Computed values

When the reaction cyclo[CH(SiI2)CHCHCHCH]* → cyclo[CH(SiI)CHCHCHCH]* + I* on Si-terminated C49-TiSi2(021) (axes a < c < b) is calculated with r²SCAN+rVV10//rev-vdW-DF2 (remark: not checked against measurements), the energy change of the surface reaction, each species adsorbed on its own is -1.20 eV.
We ran rev-vdW-DF2 on Si2H6 decomposition (Si2H6* → 2 SiH3*) on Si-terminated tetragonal MoSi2(112) predosed with 8.1 Cl per nm² (supercell area of 1.24 nm²) (remark: not checked against measurements; the surface itself rearranges; the layer rearranges into a higher form than its reference, and a lower one may exist; the layer has a lower arrangement that the search missed; may include a further rebuilding of the surface) and found that its energy change of the surface reaction, each species adsorbed on its own is 0.66 eV.
When ZrCl3(ads) → ZrCl2(ads) + Cl(ads) on Al-terminated D023-ZrAl3(110) is calculated with r²SCAN+rVV10//rev-vdW-DF2 (remark: this method puts whole depositions too far uphill), the energy change of the surface reaction, each species adsorbed on its own is -0.21 eV.
We ran rev-vdW-DF2//r²SCAN+rVV10 on the ligand transfer O* + PCl3 → O-PCl2* + Cl*, which hands Cl to a top Ti atom (originally bonded to 5 O) on bare rutile TiO2(110) (1.15 nm² cell) (remark: not checked against measurements; its electronic state is in doubt; other bonds change too; sensitive to the slab's thickness) and found that its ΔE_rxn (separated reactants → product) is -0.99 eV.
We ran HSE06-D3(BJ)//r²SCAN+rVV10 on the etch step (*Ge)GeF3 + F(g) → *Ge• + GeF4(g) (F• breaking the last Ge-Ge back bond; once the site has reacted with 2 F2) on Si0.5Ge0.5(100)-(2×1) with one F per dimer atom (1.22 nm² supercell) (remark: not checked against measurements; one random arrangement of the alloy; other bonds change too) and found that its ΔE_rxn (separated reactants → separated products) is -2.67 eV, its reaction energy from the separated reactants to the adsorbed products, before desorption is -3.18 eV and its energy change on desorption of the gaseous product is 0.51 eV.
We ran RPBE//rev-vdW-DF2 on the CH3NC(CH2)NCH3* → CH3NC(CH2)NCH2* + H* step on a θ-CuAl2(101) slab with mixed Al/Cu termination (remark: not checked against measurements) and found that its energy change of the surface reaction, each species adsorbed on its own is 0.30 eV.
We ran rev-vdW-DF2//r²SCAN+rVV10 on the etch step I(g) → I (on its neighbour Si and a further Si), with the surface's Si-Si parted (the first reaction of I• near the Si-Si back bond of (*Si)2(*SiH)SiI) on (2×1) Si(100) with H on every dimer atom, one each (1.18 nm² supercell) (remark: not checked against measurements; without the halogen atom's spin-orbit coupling) and found that its ΔE_rxn (separated reactants → product) is -0.55 eV.
When the reaction H* + H* → H2(g) (recombinative desorption) at two bonded surface atoms (Ga-H and Sb-H) on otherwise uncovered (110) surface of GaSb (1.58 nm² supercell) is calculated with ωB97M-V//r²SCAN+rVV10 (remark: not checked against measurements), the reaction energy to the separated products is 0.08 eV, the E_rxn, adsorbed final state, no desorption is -0.03 eV and the ΔE_des of the gaseous product is 0.11 eV.